DFT results

Compound & Symmetry & System & Functional & Remark & Isotropic ⁷³Ge hyperfine constant [MHz] & ⁷³Ge axial hyperfine parameter b (defined by A∥ = a + 2b) [MHz] \\
\hline
diamond-cubic Ge & Fd-3m & Cu on Ge's site, at the measured lattice, charge -1, spin 1, about C3v symmetry, nucleus: Ge with 1 Cu at 2.35 Å and 3 Ge at 2.44 to 2.46 Å, 2.35 Å from the atom with the most spin, mean of 3 alike & HSE & the ground state is unsure; probably depends on the cell's size; sensitive to the k-mesh; the isotropic part lacks core polarization & -33.4 & -5.02 \\